Calculated properties

LAK on r²SCAN geometries predicts that an O atom (neighbours In at 2.12 Å (which has 5 O), In at 2.15 Å (6 O), In at 2.21 Å (3 O); 3.06 Å from the defect) at an O vacancy with one H 2.1 Å away (charge -1; as H on metal; the missing O was bonded to 2 In and 2 Zn; the metals nearest to the vacant site are In at 1.4 Å, Zn at 2.2 Å, Zn at 2.6 Å, Zn at 2.7 Å and In at 2.7 Å) in amorphous oxide with a metal composition of In:Ga:Zn = 5:1:6 (remark: such values missed their lab check; a learned potential made the glass; the structure isn't a minimum in HSE06; it may ionize in a larger cell; metals trap two of the electrons, and in HSE06 such forms are almost never as stable as charge +1) has a ¹⁷O quadrupolar coupling constant C_Q of 4.03 MHz and an EFG tensor asymmetry of 0.42.

PBEsol ΔSCF on r²SCAN+rVV10 geometries predicts that an O atom (bonded to C and Ti) of intact adsorbed Ti(OMe)4 on hydroxylated (-111) face of monoclinic-phase HfO2 bearing 2.3 terminal and 2.3 bridging OH groups per square nanometer (coverage 0.76 per nm²) (remark: not checked against measurements; a bond of the surface opens) has a core-level O 1s binding-energy shift (relative to O bonded to C and Ti in gaseous Ti(OMe)4) of 0.59 eV.

PBEsol predicts that the Si adatom on the (0001) surface of Ru (P63/mmc, No. 194) (unreconstructed, with the A step (close-packed, with a square microfacet), on the vicinal (01-19) surface with terraces 10.5 Å wide on average, between A and B steps in turn, one Si per 8.1 Å of step, with Si in the terrace's middle, in an fcc hollow, bonded to 3 Ru of the terrace) (remark: not checked against measurements; on a coarse k-mesh; may be a saddle) has an energy above the most favorable binding site at the terrace center of 0.32 eV.

ωB97X-D3(BJ) predicts that the TS of the protolysis Ga(CH3)3(g) + HN(CH3)2(g) → Ga(N(CH3)2)(CH3)2(g) + CH4(g) (singlet path) has an imaginary-mode wavenumber (magnitude) of 1550 cm^-1, an additional inter-reactant Ga–H bond distance of 1.87 Å, a Mayer bond order of the additional Ga–H bond between the two reactants of 0.16 and a Hirshfeld group charge Q of the atoms originating from the first reactant of 0.00 e.

r²SCAN molecular dynamics predicts that the recoil ejection of SiCl2 from the surface of α-quartz SiO2(0001) with 9.7 geminal silanols per nm² and 6.3 per nm² of OH replaced by chlorine (kick along the outward normal to the group SiCl2 as a whole, which has 2 Si-O bonds to the surface and whose Si lies 3.86 Å below the highest atom, 1.44 nm² cell at 0 K, one trajectory after a recoil of 27.9 eV, the departing fragment being the kicked atoms with any ligands that hung on them, less any that have broken away) has a drag-back force on the escaping fragment at 7.34 fs of 8.04 eV/Å, a drag-back force on the escaping fragment at 14.81 fs of 8.81 eV/Å, a drag-back force on the escaping fragment at 22.57 fs of 8.51 eV/Å, a drag-back force on the escaping fragment at 32.3 fs of 7.93 eV/Å, a drag-back force on the escaping fragment at 44.27 fs of 1.82 eV/Å and a drag-back force on the escaping fragment at 54.77 fs of 1.11 eV/Å.

rev-vdW-DF2 gives SiH2Cl2 on Co/Si-terminated CoSi(100) in the presence of preadsorbed silicon (13.7 × 10¹⁴ atoms/cm²) (1.17 nm² cell) (remark: this method missed its lab check on clean surfaces; an adsorbed state may be short-lived; it may split as it lands; it binds differently on the clean surface) a coverage-induced change in adsorption energy from the clean surface (positive if weaker) of 1.25 eV.

PBEsol ΔSCF on HSE06 geometries gives a Zr atom (bonded to 6 O at 2.09 to 2.44 Å and 1 Cl at 2.45 Å; bonded to the added Cl; 1.8 Å into the orthorhombic Hf0.5Zr0.5O2 from the interface) at an O vacancy with added Cl (charge -1; 0.6 Å into the orthorhombic Hf0.5Zr0.5O2 from the interface) in a stack of o-Hf0.5Zr0.5O2(100) on a-SiO2 (remark: atoms' shifts narrowly missed their lab check; one small model of the interface; the alloy is an ordered stand-in) a Zr 3d BE shift vs. the same atom without the defect of -1.70 eV, a Zr 3d binding-energy shift excluding final-state screening, vs. the same atom with no defect of -0.89 eV and a final-state contribution to the Zr 3d core-level shift relative to the same atom without the defect of -0.81 eV.

rev-vdW-DF2 predicts that solid Mn(C3HF4)(CO)5 (C3HF4 has SMILES FC(F)=[C-]C(F)F) (molecular crystal, space group P21/c, 4 formula units per primitive cell) has a d_avg(Mn–C) of 1.888 Å, a nearest F–C distance between neighboring molecules of 3.05 Å, a nearest O–C distance between neighboring molecules of 3.11 Å, a nearest O–H distance between neighboring molecules of 2.58 Å and a nearest Mn–O distance between neighboring molecules of 4.02 Å.

LAK on r²SCAN geometries gives an In atom (bonded to 5 O; 2.94 Å from the defect) at interstitial H (charge -1; as H on metal; nearest metals Zn at 1.6 Å, Zn at 1.8 Å, Zn at 2.9 Å, In at 2.9 Å and In at 3.1 Å) in amorphous oxide of In and Zn in the atomic ratio 2:1 (remark: such values missed their lab check, which had only other elements; a learned potential made the glass; usually not the lowest form at this charge) a ¹¹⁵In quadrupole coupling C_Q (eQV_zz/h) of 134 MHz.

RPBE on r²SCAN geometries predicts that Cr migration by the vacancy mechanism in MoN (Pnma) (on Mo's site, paired with a vacancy of Mo, axes b < c < a) (remark: not checked against measurements; the perfect host can distort, which makes this less sure; activation energies built on it missed their lab check) has an activation energy for migration in the [010] direction of 2.34 eV, an upper estimate of the hopping barrier for two-dimensional migration within the (100) plane of 2.64 eV, an Em (3D), upper bound of 3.04 eV and a maximum saddle-point energy of the dopant-moving jumps, with the lowest dopant–vacancy pair as zero of 1.74 eV.

RPBE//rev-vdW-DF2 gives O* on Al/Cu-terminated η2-CuAl(001) (b < c < a) (1.23 nm² cell) (remark: not checked against measurements; the surface itself rearranges; at best metastable in rev-vdW-DF2; lies above a mixture of thinner and denser layers in rev-vdW-DF2) an average formation energy per adsorbed species at 6.5 per square nanometre, relative to O2 in the gas phase of -3.50 eV.

r²SCAN predicts that substitutional platinum neighboring fluorine at an interstitial site (Pt_Si–F_i) in Si (net spin 0 μB at charge +1 and 1 μB at charge 0, in a metastable form at charge +1) (remark: such values missed their lab check) has a structural relaxation energy of the q = +1 state from the atomic positions of the q = 0 state of 0.10 eV, a Huang–Rhys factor S for relaxation in charge state +1 from the geometry of charge state 0 of 5.0, an effective mode energy in charge state +1, one-dimensional +1/0 configuration coordinate of 19 meV, a structural relaxation energy of the q = 0 state from the atomic positions of the q = +1 state of 0.10 eV, a Huang–Rhys factor S for relaxation in charge state 0 from the geometry of charge state +1 of 5.1 and an effective mode energy in charge state 0, one-dimensional +1/0 configuration coordinate of 19 meV.

HSE06 (relaxed in HSE06) predicts that interstitial hydrogen in amorphous Ga2O3 (remark: a learned potential made the glass; the activation energy is too high, to judge by measurements) has an inter-sample standard deviation of the long-range activation barrier for migration from the deepest site, charge state +1 of 0.19 eV.

HSE06 predicts that silicon substituting for aluminum neighboring an oxygen-site vacancy (Si_Al–V_O) in theta-Al2O3 (charge 0, spin 1/2, on the Al site with 4 O at a mean 1.77 Å and the O site with 3 Al at a mean 1.79 Å, about C1 symmetry, nucleus: O with 1 Si at 1.70 Å and 2 Al at 1.88 to 1.94 Å, 4.27 Å from the atom with the most spin) has an oxygen-17 hyperfine interaction tensor eigenvalue closest to zero of -40.1 MHz, an intermediate-magnitude principal value of the ¹⁷O hyperfine tensor of -41.5 MHz, a largest-magnitude principal value of the ¹⁷O hyperfine tensor of -55.2 MHz and a core-polarization contribution to the ¹⁷O isotropic hyperfine coupling constant of 2.48 MHz.

binary-encounter-Bethe (BEB) theory on G0W0 levels//ωB97X-D3(BJ) predicts that gaseous FeCpH (name: (cyclopentadienyl)hydridoiron) (remark: not checked against measurements) has an electron-impact ionisation rate coefficient for Maxwellian electrons at kT = 2 eV of 5.9e-16 m³/s, an electron-impact ionisation rate coefficient for Maxwellian electrons at kT = 3 eV of 4.1e-15 m³/s, an electron-impact ionisation rate coefficient for Maxwellian electrons at kT = 5 eV of 2.3e-14 m³/s and an electron-impact ionisation rate coefficient for Maxwellian electrons at kT = 10 eV of 1.1e-13 m³/s.

transition-state theory on r²SCAN+rVV10 gives the reaction GeH3* → GeH* + H2(g) (elimination from an adsorbed fragment; the group's H leaves with one of its own H atoms) at two bonded surface atoms (Ge-GeH3 and Ge-H) on Ge(110) with H termination away from the reaction site (1.36 nm² cell) (remark: not checked against measurements; a higher saddle may lie on the way; a lower path may exist; the surface rearranged as it relaxed) a log10[k(300 °C)/s⁻¹] of -1.1, a log10[k(400 °C)/s⁻¹] of 1.0 and a log10[k(500 °C)/s⁻¹] of 2.6.

r²SCAN predicts that yttrium substituting for aluminum neighboring zinc substituting for aluminum (Y_Al–Zn_Al) in AlN (in its lowest form at each charge) (remark: its two charges lie on unlike sites or axes; one charge would lose its carrier to a band; not checked against measurements) has a (+/0) charge transition level above the VBM of -0.07 eV, a pressure coefficient of the energy separation from the VBM up to the (+1/0) level of -1 meV/GPa and a pressure coefficient of the energy separation from the (+1/0) level up to the CBM of 43 meV/GPa.

r²SCAN+rVV10 predicts that a shorted capacitor of tetragonal (P4mm) PbZr0.5Ti0.5O3 (001) between Pt(001) electrodes (16 cation planes thick, ending in (Zr,Ti)O2 below and PbO above, ordered alloy, fcc Pt strained to fit the film, abrupt single-domain model, polarized toward the top interface, at the interface that the polarization points away from) (remark: not checked against measurements) has a number of contacts from film O to electrode Pt, normalized by interface area of 12.6 per nm², a minimum distance between O in the film and Pt in the electrode of 2.07 Å, an average O(film)–Pt(electrode) contact distance of 2.08 Å, a number of contacts from film Zr to electrode Pt, normalized by interface area of 12.6 per nm², a minimum distance between Zr in the film and Pt in the electrode of 3.04 Å and an average Zr(film)–Pt(electrode) contact distance of 3.06 Å.

r²SCAN gives cobalt substituted for scandium at the coincidence-site-lattice (CSL) interface of Al3Sc(111) and Ti(0001) (one solute atom per 0.87 nm², matched at 1:4 surface cells, rotated by 0°, Ti strained by -1.6% and -1.6%) (remark: not checked against measurements; an idealized interface, with no sites tried inside the Ti) an energy change on moving the solute from a substitutional site in bulk Al3Sc to the most stable segregation site of -1.24 eV.

DD-RSH-CAM gives strontium substituting for gallium (Sr_Ga) in ordered Ga0.75Al0.25P (P-43m, No. 215) (an ordered alloy) a nearest-neighbour distance dNN of Sr (neighbour: P), charge +1 of 2.81 Å, a magnitude of the Sr displacement from its lattice site for defect charge +1 of 0.56 Å, a nearest-neighbour distance dNN of Sr (neighbour: P), charge 0 of 2.76 Å, a magnitude of the Sr displacement from its lattice site for defect charge 0 of 0.44 Å, a nearest-neighbour distance dNN of Sr (neighbour: P), charge -1 of 2.76 Å and a magnitude of the Sr displacement from its lattice site for defect charge -1 of 0.12 Å.

HISS predicts that N substituting for O near the a-HfO2/a-InGaZn4O7 interface (1.7 Å into the amorphous HfO2 from interface 2, at a site bonded to 3 Hf, Fermi level at the VBM of amorphous InGaZn4O7, against N2 molecules and O2 molecules) (remark: one site in one model; includes a wider rearrangement of the stack; not converged with the cell's size; its depth differs with its charge; not checked against measurements) has an E_form(q = +2) of 0.36 eV.

r²SCAN with HSE06 band edges gives niobium substituting for carbon (Nb_C) in 3C-CSi (in the growth that favours it most, with chemical potentials relative to the elements of -1.08 eV for Nb and -0.33 eV for C) (remark: not converged with the cell's size; an unsure finite-size correction; not checked against measurements) a defect formation energy at the valence band maximum (q = +4) of 6.27 eV.

HSE06 gives H interstitial near the Ge(111) interface with GeO2 (1.2 Å into the amorphous GeO2 from interface 1, bonded to 1 O at charge +1, bonded to 1 O at charge -1) (remark: one site in one model; a metastable level; the H stays a proton, with its electrons on the stack's own atoms; this method missed its lab check; includes rebonding) an unrelaxed charge transition level (0 → +1, initial-state geometry) with respect to the valence band top of Ge of -0.05 eV, an E_rel (q: 0 → +1, after the vertical transition) of 0.71 eV and a configuration coordinate displacement ΔQ for the +1/0 transition of 6.7 amu^½ Å.

DD-r²SCAN gives a vacancy of As next to interstitial H in zinc-blende GaAs (F-43m) (net spin 1 μB at charge +1 and 0 μB at charge 0) (remark: one charge is never the lowest (negative U)) a (+/0) charge transition level above the VBM of 0.36 eV and a (+/0) charge transition level below the CBM of 0.99 eV.